Simulation summary

the rubidium silver titanium selenide Rb2Ag2TiSe4 [C222, orthorhombic] was studied in optB88-vdW, where its bulk modulus B equals 25 GPa. CaAg2Se2 [P-3m1] was studied in MACE-MPA-0 (machine-learned potential), where its bulk modulus B equals 50 GPa.